We ran LDA on defect chalcopyrite CdAl2Te4 (I-4) and found that its reciprocal of the direction-averaged inverse hole effective mass is 0.267 m_0. We ran GGA-PBEsol on Li2TaNbO6 (R-3) (at 9 GPa) (remark: doubtful) and found that its reciprocal of the direction-averaged inverse hole effective mass is 1.553 m_0. We ran GGA-PBEsol on Pb2Si3C5 (C2) and found that its reciprocal of the direction-averaged inverse hole effective mass is 0.591 m_0. We ran LDA on zinc pyroarsenate (C2/m) (on the lattice of Zn2V2O7) and found that its reciprocal of the direction-averaged inverse hole effective mass is 1.359 m_0. We ran GGA-PBEsol on TiRuTe (F-43m) (+1.5% biaxial strain in the (111) plane) and found that its reciprocal of the direction-averaged inverse hole effective mass is 0.567 m_0, its strain energy is 5.912 meV atom⁻¹ and its ⟨σ_∥⟩ (tension positive) is 3.329 GPa. When W3MoSe8 (Imm2) (-0.5% biaxial strain in the (001) plane) is calculated with PBE+D3(BJ), the reciprocal of the direction-averaged inverse hole effective mass is 0.853 m_0, the strain energy is 0.500 meV atom⁻¹ and the ⟨σ_∥⟩ (tension positive) is -0.722 GPa. We ran LDA on WMoS4 (Pm) (+1.5% biaxial strain in the (001) plane) and found that its reciprocal of the direction-averaged inverse hole effective mass is 0.607 m_0. When a nanosheet of AgBiCl4 (+4% uniaxial strain along a shortest lattice vector, other dimensions held) is calculated with LDA (remark: doubtful), the reciprocal of the direction-averaged inverse hole effective mass is 1.297 m_0.